First-principles data

Sc4InN5 (space group I4/mmm), +1.5% biaxial strain in the (001) plane, other dimensions held by PBE (remark: doubtful: the gap is so narrow that the bands may be inverted) => harmonic mean of the directional hole effective masses 0.361 m₀
monoclinic WMoS3Se (space group Cm, no. 8) by PBE+D3(BJ) => harmonic mean of the directional hole effective masses 0.729 m₀
hexagonal GeSi2C3 (space group P6_3mc, no. 186), -2.4% biaxial strain parallel to (11-20), zero out-of-plane strain by PBE => harmonic mean of the directional hole effective masses 0.596 m₀, energy relative to the unstrained structure 21.89 meV per atom, avg. in-plane stress (+ = tension) -13.73 GPa
triclinic CdZnPt2F12 (space group P-1, no. 2), -4.5% biaxial strain parallel to (001), zero out-of-plane strain by PBE (remark: doubtful) => harmonic mean of the directional hole effective masses 3.236 m₀
monoclinic CdSnO3 (space group Cm, no. 8) by r2SCAN (remark: doubtful) => harmonic mean of the directional hole effective masses 1.901 m₀
monoclinic AgBi2S3Br (space group P2_1/m, no. 11), ε = +2.4% along [100], all other strain components zero by PBEsol (remark: doubtful) => harmonic mean of the directional hole effective masses 0.530 m₀
SnGeSiN4 (space group Pm), -3.6% biaxial strain in the (100) plane by PBE (remark: doubtful) => harmonic mean of the directional hole effective masses 2.434 m₀
HfSeS (space group P-3m1), +3% biaxial strain in the (0001) plane, other dimensions held by LDA (VWN) => harmonic mean of the directional hole effective masses 0.261 m₀
ZrCoP (space group F-43m) by r2SCAN => harmonic mean of the directional hole effective masses 1.178 m₀, polycrystalline shear modulus in the Voigt-Reuss-Hill approximation 91.74 GPa, E_VRH 235.0 GPa, elastic tensor component C11 319.1 GPa, elastic tensor component C12 108.8 GPa
alpha-Si3N4 (space group P31c), +2.4% uniaxial strain along [11-20] by GFN1-xTB (tight binding) (remark: doubtful) => harmonic mean of the directional hole effective masses 2.325 m₀
tetragonal MgZnO2 (space group P4/mmm, no. 123), ε = +2% along [100], all other strain components zero by PBE (remark: doubtful) => harmonic mean of the directional hole effective masses 0.744 m₀
tetragonal Ba2ZrTiO6 (space group P4/mmm, no. 123), under uniaxial strain of +3% in the [001] direction by LDA (remark: doubtful) => harmonic mean of the directional hole effective masses 1.372 m₀
orthorhombic HfZr2SiO8 (space group Pmmm, no. 47), pressurized to 7.5 GPa by mBJ => harmonic mean of the directional hole effective masses 3.080 m₀
wurtzite BeSe (space group P6_3mc, no. 186) by revPBE+D3(BJ) => harmonic mean of the directional hole effective masses 0.435 m₀
Mo2S3Se, nanosheet by PBEsol => harmonic mean of the directional hole effective masses 0.598 m₀
monoclinic GaAlAsP (space group Cm, no. 8), under uniaxial strain of +1.5% in the [100] direction by LDA => harmonic mean of the directional hole effective masses 0.212 m₀